Calculated properties

With RPBE//r²SCAN+rVV10, we obtain for the etch step (*Si)3SiH + Cl2(g) → (*Si)2SiHCl + *SiCl (Cl2 breaking the Si-Si back bond) on Si(111), with one H on each top Si atom (1.15 nm² cell) (remark: not checked against measurements) an adsorption energy before reaction (negative if bound) of 0.14 eV and a reaction energy (from the separated reactants to the product, at the best site found) of 0.13 eV. With PBE0-D3(BJ), we obtain for the gas-phase reaction Ru(dmpd)2 → Ru(CH3C(CH2)CHC(CH2)CH2) + Hdmpd (Hdmpd: 2,4-dimethyl-1,3-pentadiene, dmpd: 2,4-dimethylpentadienyl) a magnitude of the transition state's imaginary frequency of 1969 cm-1, a C-H distance in the transition state (breaking bond) of 1.641 Å, a Ru-C distance in the transition state (breaking bond) of 2.33 Å and a C-H distance in the transition state (forming bond) of 1.386 Å. With RPBE, we obtain for a Cu atom occupying a Si lattice site (Cu(Si)) in hexagonal tantalum silicide TaSi₂ (#180) (remark: not checked against measurements) a formation energy relative to that of Cu's most stable site (extreme Ta-rich limit, where a native defect costs no energy) of 0.00 eV, a formation energy relative to that of Cu's most stable site (extreme Si-rich limit, where a native defect costs no energy) of 1.48 eV and a formation energy relative to that of Cu's most stable site (chemical potentials midway between their two extremes) of 0.00 eV. Calculations on a freestanding ZnO thin film with (112̄0) orientation and 10 cation layers derived from the wurtzite structure (P63mc) (with 1 × (O replaced by 2 F) on each face per 29 Å² cell) with r²SCAN+rVV10 (remark: not checked against measurements) yield a change from the bulk in the spacing between cation layers 1 and 2 (counted from the surface, mean of both faces) of 3.9 %, a change from the bulk in the spacing between cation layers 2 and 3 (counted from the surface, mean of both faces) of -3.0 %, a change from the bulk in the spacing between cation layers 3 and 4 (counted from the surface, mean of both faces) of 1.8 %, a change from the bulk in the spacing between cation layers 4 and 5 (counted from the surface, mean of both faces) of -1.1 % and a change from the bulk in the spacing between cation layers 5 and 6 (counted from the surface, mean of both faces) of 0.9 %. With HSE06 on r²SCAN geometries, we obtain for a Ga atom (with a share of the trapped electrons; neighbours O at 1.87, 1.90 and 1.97 Å; nearest metal In at 2.75 Å; 1.62 Å from the defect) at an O vacancy (charge 0; the missing O was bonded to 2 In and 1 Ga; nearest metals Ga at 1.6 Å, In at 1.9 Å, In at 2.4 Å, Ga at 3.0 Å and Ga at 3.4 Å) in amorphous In-Ga oxide (In:Ga = 1:2) (remark: such values missed their lab check; a learned potential made the glass) a quadrupole coupling C_Q of ⁷¹Ga of 23.3 MHz and a field-gradient asymmetry η of 0.63. Calculations on H atom loss from gaseous HfH₂ to form HfH with PBE0-D3(BJ)//ωB97X-D3(BJ) (remark: not checked against measurements) yield a bond dissociation energy at 0 K of 2.91 eV. With HSE06 on r²SCAN geometries, we obtain for an O atom (bonded to 1 Ga and 3 Zn; 2.98 Å from the defect) at an O vacancy (charge 0; the missing O was bonded to 2 Ga and 1 Zn; nearest metals Ga at 1.4 Å, Ga at 1.6 Å, Zn at 1.7 Å, Zn at 3.3 Å and Zn at 3.4 Å) in amorphous ternary oxide containing gallium and zinc in a mole ratio of 1 to 5 (remark: such values missed their lab check; a learned potential made the glass; the sign means little, as η is near 1) a quadrupole coupling C_Q of ¹⁷O of -2.05 MHz. With rev-vdW-DF2, we obtain for the band of the O-H stretch of hydrogen-bonded OH bonded to Si (the higher in wavenumber of 2 such; one mode per cell) at the reacting site after the step O-SiH2I* + H2O → O-SiH2(OH)* + HI (earlier: SiH2I2 binds at O-H and loses I as HI) on α-cristobalite SiO2(101) with 4.9 single silanols per nm² (1.6 nm² cell) (remark: such values missed their lab check in r2SCAN+rVV10; the product may have lower forms) a harmonic wavenumber of 3467 cm-1.